First-principles data

compound, case, method, "d_Sb-Sb (new bond, final state) [angstrom]", new C-Al bond length in the product [angstrom]
bare AlSb(110) surface, "reaction Sb(CH3)3(g) → Sb(CH3)2* + CH3* (dissociative adsorption; Sb(CH3)2 goes to the Sb atom and CH3 to the Al atom) at two bonded surface atoms (bare Al and bare Sb), 1.61 nm² cell", r²SCAN+rVV10, 2.87, 1.96